{"formula": "amorphous SiO2 with 4.1 OH per nm²", "case": "HfCl4 adsorbed on a full inhibitor layer of phenylphosphonic acid (bound by PhPO3H2 + OH* → PC6H6O3* + H2O; 3.4 per nm²), 1.45 nm² cell, gas at 10 Pa", "xc": "transition-state theory on HSE06-D3(BJ)//r2SCAN+rVV10", "remark": "not checked against measurements; one patch of a glass that a learned potential made; the slab has a lower form; with estimated vibrations", "log10 of the equilibrium fractional coverage by the intact molecule, ignoring reactions (250 °C)": 0.0}
{"formula": "W(110) (clean surface)", "case": "reaction [C6H6N]* + AlCl3 → Cl* + [C6H6N]AlCl2* at a full inhibitor layer of aniline (bound by aniline → C6H6N* + ½ H2; 2.7 per nm²), 1.48 nm² cell, gas at 10 Pa", "xc": "transition-state theory on optB88-vdW//r2SCAN+rVV10", "remark": "not checked against measurements; with estimated vibrations", "Arrhenius activation energy of the reaction from the adsorbed state (250 °C) [eV]": 1.33, "log10 of the rate constant of the reaction from the adsorbed state in s⁻¹ (250 °C)": 0.3, "log10 of the reverse rate constant in s⁻¹ (250 °C)": 4.5, "log10 of the forward rate per site in s⁻¹, ignoring the reverse reaction (250 °C)": 0.3}
{"formula": "pristine (100) surface of TiN", "case": "tricarbonyl(trimethylenemethane)ruthenium adsorbed on a full inhibitor layer of methanesulfonic acid (bound by MeSO3H → CH3SO3* + ½ H2; 5.6 per nm²), less one molecule per cell,, 1.78 nm² cell", "xc": "transition-state theory on optB88-vdW//r2SCAN+rVV10", "remark": "not checked against measurements; its electronic state is in doubt; with estimated vibrations", "Arrhenius activation energy of molecular desorption (250 °C) [eV]": 0.85, "log10 of the rate constant of molecular desorption in s⁻¹ (150 °C)": 7.4, "log10 of the rate constant of molecular desorption in s⁻¹ (250 °C)": 9.3, "log10 of the rate constant of molecular desorption in s⁻¹ (350 °C)": 10.6}
{"formula": "bare amorphous HfO2 surface", "case": "HfCl4 adsorbed on a full inhibitor layer of aniline (bound by aniline → C6H6N* + H*; 1.7 per nm²), 1.19 nm² cell", "xc": "transition-state theory on r2SCAN+rVV10", "remark": "not checked against measurements; one patch of a glass that a learned potential made; with estimated vibrations", "Arrhenius activation energy of molecular desorption (250 °C) [eV]": 2.25, "log10 of the prefactor of molecular desorption in s⁻¹ (250 °C)": 17.1, "log10 of the rate constant of molecular desorption in s⁻¹ (150 °C)": -9.7, "log10 of the rate constant of molecular desorption in s⁻¹ (250 °C)": -4.6, "log10 of the rate constant of molecular desorption in s⁻¹ (350 °C)": -1.1}